| Formula | System | Method | Remark | Electronic reaction energy [eV] | Reaction free energy with each gas at 1 bar (200 °C) [eV] | Reaction free energy with each gas at 1 bar (300 °C) [eV] | Reaction free energy with each gas at 1 bar (400 °C) [eV] |
|---|---|---|---|---|---|---|---|
| the reaction MoH2(EtCp)2(g) + 4 CH3CH(CH3)OH(g) → Mo(s) + 4 CH3C(CH3)O(g) + 7 C2H4(g) | - | rev-vdW-DF2 | this method missed its lab check, putting depositions too far uphill | 5.45 | -0.29 | -1.36 | -2.43 |
| Ru(CH2CHCHCH2)(CO)3/H2O process for Ru, Ru(CH2CHCHCH2)(CO)3(g) + 11 H2O(g) → Ru(s) + 7 CO2(g) + 14 H2(g) | - | r2SCAN+rVV10//rev-vdW-DF2 | this method missed its lab check, putting depositions too far uphill | 4.74 | -2.06 | -2.98 | -3.92 |
| reaction Rh(EtCp)(cod)(g) + 9/2 CH3CH(CH3)OH(g) → Rh(s) + 9/2 CH3C(CH3)O(g) + 15/2 C2H4(g) | cod: 1,5-cyclooctadiene | optB88-vdW//rev-vdW-DF2 | this method missed its lab check, putting depositions too far uphill | 5.49 | -1.08 | -2.29 | -3.48 |